Calculated properties

[vdW-DF] Hf3STe5 (space group P3m1): volume = 32 Å³ per atom
[r2SCAN] Rb3ScBr6 (space group R-3): static permittivity = 6
[MACE-MPA-0 (machine-learned potential)] Ca2SeH2 (space group I4/mmm, no. 139): lowest optical phonon at the zone centre (negative if imaginary) = 110.6 cm⁻¹
[PBEsol] TaNiCo4 (space group F-43m, no. 216): lowest optical phonon at the zone centre (negative if imaginary) = 86.12 cm⁻¹
[LDA] InGa2AlAs4 (space group R3m, no. 160): volume = 24 Å³ per atom
[HSE06] Cd2AsI (space group I-42d): lattice constant a = 6.513 Å, lattice constant c = 12.99 Å, density = 5.145 g/cm³, mean distance to the nearest neighbour = 2.707 Å, mean distance from As to its 4 nearest neighbours = 2.568 Å
[r2SCAN] BaCu2Al (space group R-3m, no. 166): density of states within about 0.2 eV of the Fermi level = 0.495 states/eV per atom, mean Fermi velocity = 5.971 10⁵ m/s, Drude plasma energy (mean over directions) = 5.192 eV, Drude plasma energy (in the basal plane) = 6.135 eV, Drude plasma energy (along c) = 2.365 eV, resistivity times mean free path, ρλ (mean over directions) = 14.20 10⁻¹⁶ Ω m²
[LDA (VWN)] TiTaCu2 (space group Pmmm, no. 47), in the TiTaAl2 lattice: density of states within about 0.2 eV of the Fermi level = 1.091 states/eV per atom, mean Fermi velocity = 3.670 10⁵ m/s